According to HSE06, Ba4YLu3O10 in C2 has a calculated band-gap energy of 4.02 eV.
At the HSE06 level, TiIr in Cmmm ((001)-plane biaxial strain: -1.5%) shows a calculated band-gap energy of 0.00 eV. Measurements on unstrained TiIr (phase not stated) find a band gap of 0 eV (a metal, no gap).
According to HSE06, ordered Ca0.5Sr0.5S0.5Te0.5 in R3m has a calculated band-gap energy of 2.32 eV.
At the SCAN0 level, Na3Ag2AuF6 in C2/m shows a calculated band-gap energy of 4.38 eV.
According to AM05, SrCaCuGa in Amm2 has a calculated band-gap energy of 0.00 eV.
According to BLYP+U, AlVO4 in F-43m (+1% biaxial strain in the (001) plane) has a calculated band-gap energy of 3.18 eV.
According to HSE06, Ir2RhCu in I-4m2 (using the Ir2RhPt cell parameters) has a calculated band-gap energy of 0.00 eV.
According to r²SCAN, zinc-blende ZnS in F-43m (+2% biaxial strain in the (110) plane, other dimensions held) has a calculated band-gap energy of 2.46 eV. As measured, ZnS (sphalerite, F-43m) has a band gap of 3.8 eV (p-type).
At the HSE06 level, TiNbZn2 in P4/mmm (uniaxial strain ε = +1% along [100]) shows a calculated band-gap energy of 0.00 eV.
At the HSE06 level, Ti8CO in Fm-3m shows a calculated band-gap energy of 0.00 eV.
At the MGGAC level, Ag3Cu in P4/mmm shows a calculated band-gap energy of 0.00 eV.
According to LAK, LaPdSi in P-6m2 has a calculated band-gap energy of 0.00 eV.
At the HSE06 level, W2VSi2 in P4/mbm shows a calculated band-gap energy of 0.00 eV.
At the HSEsol level, CdY3N in Pm-3m shows a calculated band-gap energy of 0.00 eV.
At the GW (G₀W₀@HSE06) level, ScAuTe2 in R-3m shows a calculated band-gap energy of 1.52 eV.
According to r2SCANh, thortveitite-type indium disilicate (remark: doubtful: the step to a band edge, which was taken from another method's bands, may not hold here) has a calculated band-gap energy of 4.55 eV.
At the r2SCANh level, orthorhombic GeS in Pnma (-1.6% uniaxial strain along [001]) shows a calculated band-gap energy of 1.80 eV. As measured, unstrained GeS (orthorhombic, Pnma) has a band gap of 1.65 eV (direct).
At the M11-L level, LaSc4 in I4/mmm (uniaxial strain ε = +1.2% along [001]) shows a calculated band-gap energy of 0.00 eV.
At the r2SCAN+SOC level, PdPtAgAl in I4/mmm shows a calculated band-gap energy of 0.00 eV.
At the HSE06 level, ordered Sc0.25Al0.75N in Amm2 (8 GPa) shows a calculated band-gap energy of 4.11 eV.
According to HSE06, Hf2Pb2CGe3 in Pmm2 has a calculated band-gap energy of 0.00 eV.
According to HSE06, AlSiCN in P3m1 ((11-20)-plane biaxial strain: -1.5%) has a calculated band-gap energy of 4.44 eV.
At the r2SCAN+D4 level, SrMgZn5 in I-4m2 (using the SrMgAu5 cell parameters) shows a calculated band-gap energy of 0.00 eV.
At the r²SCAN level, Cd3MgSeTe3 in Pmm2 shows a calculated band-gap energy of 1.40 eV.
According to AK13, Na2Li2CaP2 in R-3m (on the lattice of Na2Li2SrP2) has a calculated band-gap energy of 2.77 eV.
According to HSE06, CaRh2GaSi in I4mm has a calculated band-gap energy of 0.00 eV.
At the N12-SX level, tungsten dinitride in P-6m2 ((10-10)-plane biaxial strain: -1.2%) shows a calculated band-gap energy of 1.71 eV.
At the r2SCAN+SOC level, HfTi2Pt9 in P-3m1 shows a calculated band-gap energy of 0.00 eV.
According to PBEsol, CaCo2Si2 in I4/mmm has a calculated band-gap energy of 0.00 eV.
At the SG4 level, ordered SrPtSi1.5Ge1.5 in C2 shows a calculated band-gap energy of 0.00 eV.
At the HSE03 level, FrPtF6 in R-3m (remark: doubtful: the cell isn't fully relaxed) shows a calculated band-gap energy of 0.00 eV.
At the DD-PBE0 level, strontium stannate in Cmcm shows a calculated band-gap energy of 4.97 eV. When SrSnO3 (perovskite, Pnma) is measured, the optical gap is 4.06 eV.